Computed values

SOGGA predicts that LaFeO3 (R-3c) (spins up-up-down-down) has a net magnetic moment of 0.00 μB per atom. In the lab, LaFeO3 (orthorhombic perovskite, Pnma) shows a saturation moment per atom of 0.0088 μB (single crystal, in a saturating field, weak ferromagnetic moment of canted antiferromagnet, bulk).
rev-vdW-DF2 gives chromium disulfide (I-42d, No. 122) a net magnetic moment of 0.66 μB per atom.
PBEsol gives Ti2FeCo2 (Immm, No. 71) (uniaxially strained by +2% along [001], zero transverse strain) a net magnetic moment of 0.29 μB per atom.
HSE06 gives Co5AlCu (I4mm, No. 107) ((001) plane strained biaxially by +1.6%) (remark: doubtful: the cell isn't fully relaxed) a net magnetic moment of 1.34 μB per atom.
r2SCAN gives Fe2Al (P-3m1, No. 164) a net magnetic moment of 1.60 μB per atom.
AM05 predicts that Ca2NiN2 (I4/mmm, No. 139) has a net magnetic moment of 0.00 μB per atom.
PBEsol gives MgCoPt2B (P4/mmm) (on the lattice of MgCoNi2B) a net magnetic moment of 0.00 μB per atom.
BEEF-vdW predicts that RuTiTaO6 (P42nm, No. 102) ((001) plane strained biaxially by -1.5%) has a net magnetic moment of 0.11 μB per atom.
HSE06 gives NbMn3Te4 (P-43m, No. 215) a net magnetic moment of 1.50 μB per atom.
r2SCAN predicts that MgCoZn2O6 (R3, No. 146) (at 5 GPa) has a net magnetic moment of 0.30 μB per atom.
HSE06 predicts that CrAl3 (I4/mmm, No. 139) has a net magnetic moment of 0.00 μB per atom.
PBEsol+U gives ZnCuAl4O8 (F-43m) a net magnetic moment of 0.07 μB per atom.
r2SCAN predicts that Mn4P2O9 (Pnma, No. 62) has a net magnetic moment of 1.33 μB per atom.
BEEF-vdW gives CoPt2Cu (P4/mmm) a net magnetic moment of 0.64 μB per atom.
PBEsol gives Co3Ge (Cmcm, No. 63) (FM) a net magnetic moment of 0.74 μB per atom.
LDA predicts that Co2Pt (C2/m, No. 12) (parallel (FM) spin order) has a net magnetic moment of 1.25 μB per atom.
r2SCAN gives Mn3P (I-4, No. 82) (+1.6% strain applied along the [001] axis) a net magnetic moment of 2.36 μB per atom.
PBEsol predicts that UFe4Si4 (I4/m, No. 87) ((001) plane strained biaxially by +2.4%) (remark: not the ground state) has a net magnetic moment of 0.26 μB per atom.
r2SCAN predicts that Pd2Ni (I4/mmm, No. 139) (magnetic moments reversed on every other (101) plane) has a net magnetic moment of 0.00 μB per atom.
r2SCAN gives Mn2Au4Ni3 (C2/m, No. 12) a net magnetic moment of 1.10 μB per atom.
PBEsol gives PbCo2F6 (P-31m, No. 162) a net magnetic moment of 0.67 μB per atom.
r2SCAN-L gives IrAlO4 (Pmmm, No. 47) (Pmmm site ordering, fraction of unlike pairs = 50%) a net magnetic moment of 0.00 μB per atom.
PBEsol gives TiCo4Pt3 (I4/mmm) (at 9 GPa) a net magnetic moment of 0.61 μB per atom.
HSE06 gives Mn4Rh4Ir3RuSi4 (P-43m) a net magnetic moment of 1.20 μB per atom.
r2SCAN+D3(BJ) predicts that ZrVI6 (P-31m, No. 162) has a net magnetic moment of 0.38 μB per atom.
r2SCAN gives TiTaFeCo (F-43m, No. 216) ((001) plane strained biaxially by -2%) a net magnetic moment of 0.46 μB per atom.
optB88-vdW predicts that NiAg (Pmma) has a net magnetic moment of 0.11 μB per atom.
r2SCAN gives MnRh2Ga4 (P4/mmm) a net magnetic moment of 0.00 μB per atom.
HSE06 gives Sr2Li2CoO2Se2 (I4/mmm) a net magnetic moment of 0.30 μB per atom.
PBEsol+SOC predicts that CoCuO4 (I41md, No. 109) has a net magnetic moment of 0.31 μB per atom.
LDA gives PtCoGeSi (P4mm, No. 99) (with the lattice vectors of PtTiGeSi) a net magnetic moment of 0.00 μB per atom.
PBEsol predicts that plutonium dodecaboride (Fm-3m, No. 225) (uniaxially strained by +3% along [001], zero transverse strain) has a net magnetic moment of 0.33 μB per atom.